At the PET-OMAD-S+D3(BJ) (machine-learned potential) level, H2ILa [R-3m] shows a compression modulus of 47 GPa.
At the DFT (r2SCAN) level, CoGaAl2 [Cmcm] shows a compression modulus of 121 GPa.
At the rVV10 level, CTe2 [Cmce] shows a compression modulus of 11 GPa.
At the MACE-MPA-0 (machine-learned potential) level, Ag4NiPt5 [P4/mmm] shows a compression modulus of 148 GPa.
At the DFT (PBEsol) level, RhRuTiTl [F-43m] (at the lattice parameters of TiRuRhAl) shows a compression modulus of 371 GPa.
According to PET-OMAD-S (machine-learned potential), AgBaIn6 [P4/mmm] has a compression modulus of 44 GPa.
According to DFT (PBEsol), Ag5Au3 [P2/m] has a compression modulus of 139 GPa.
According to PET-OMat-S (machine-learned potential), H6Na3Re [Fm-3m] has a compression modulus of 40 GPa.
According to rVV10, Sc2SeTe2 [R-3m] has a compression modulus of 34 GPa.
According to PET-OMat-S (machine-learned potential), NiRuSi3Ta [R3m] has a compression modulus of 171 GPa.
According to DFT (r2SCAN), Cd2Ir3Ni3 [Pmmm] has a compression modulus of 192 GPa.
According to DFT (PBEsol), CuLiO4Sr2 [P4/mmm] has a compression modulus of 102 GPa.
At the PET-OMat-S (machine-learned potential) level, Cu3FeNi2Pd2 [P4mm] shows a compression modulus of 159 GPa.
At the MACE-MPA-0 (machine-learned potential) level, Mg4PdPt2 [R-3m] shows a compression modulus of 81 GPa.
At the DFT (r2SCAN) level, Al4Co5Ga [P4/mmm] shows a compression modulus of 200 GPa.
According to DFT (PBEsol), MgSSe4Zn4 [I-4m2] has a compression modulus of 64 GPa.
According to GFN1-xTB (tight binding), HgPb5SeTe5 [P3m1] has a compression modulus of 90 GPa.
At the DFT (PBEsol) level, NiTe4Y5 [I4/m] (at the lattice parameters of Y5NiSe4) shows a compression modulus of 127 GPa.
At the SevenNet-l3i5 (machine-learned potential) level, Mn4Pt2CuAu [C222] shows a compression modulus of 93 GPa.
At the SevenNet-0 (machine-learned potential) level, Ge2Ni4Si2Ti3 [Immm] shows a compression modulus of 150 GPa.
At the SevenNet-l3i5 (machine-learned potential) level, Ca2Ge3O8 [C2/m] shows a compression modulus of 130 GPa.
At the DFT (r2SCAN) level, Al4Mn2Sc [I4/mmm] (at the lattice parameters of ScMn2Ga4) shows a compression modulus of 88 GPa.
At the Stillinger-Weber (force field) level, CdHg3Se7Zn3 [R3m] shows a compression modulus of 58 GPa.
At the rVV10 level, S7TeVW3 [P3m1] shows a compression modulus of 56 GPa.
At the DFT (PBEsol) level, Y4CoPtPd [P2/m] shows a compression modulus of 88 GPa.
At the DFT (PBEsol) level, NaSc2SbO6 [R3] shows a compression modulus of 130 GPa.
At the DFT (r2SCAN) level, FeGeIrMo [F-43m] (remark: not the ground state) shows a compression modulus of 237 GPa.
According to DFT (PBEsol), NiTa4 [I4/m] has a compression modulus of 209 GPa.
At the rVV10 level, NbSe2 [Pa-3] shows a compression modulus of 95 GPa. In experiments on NbSe2 (P63/mmc), the bulk modulus is 41 GPa.
According to PET-OMat-S (machine-learned potential), VRh [P4/mmm] has a compression modulus of 212 GPa.
At the hybrid DFT (HSE06) level, CaI2 [Pnma] shows a compression modulus of 10 GPa.
At the DFT (r2SCAN) level, Cd3HgSe4 [Pmm2] shows a compression modulus of 52 GPa.